Simulation summary

amorphous InGaZnO4, O atom (neighbours Ga at 1.80 Å (which has 4 O), Zn at 1.91 Å (4 O), In at 2.18 Å (5 O)), defect-free, quenched sample 1, 1 eV broadening, energy scale calibrated to ZnO's measured peak by LAK with a full core hole on r2SCAN geometries (remark: such values missed their lab check; a learned potential made the glass) -> O K-edge absorption onset at a cross section of 0.25 Mb 531.92 eV, centre of gravity of the oxygen K-edge X-ray absorption spectrum over 528–548 eV 538.62 eV, O K-edge XANES peak energy (peak 1 of 4) 535.1 eV, O K-edge absorption peak energy (2nd of 4 peaks) 537.2 eV, O K-edge absorption peak energy (3rd of 4 peaks) 539.8 eV, position of the 4th of 4 absorption peaks at the O K edge 545.9 eV